Simulation summary

With r2SCAN, we obtain for YNi3Cu9 in C2/m an interband ε2 at 3 eV of 12 and an interband ε2 at 5 eV of 5.6.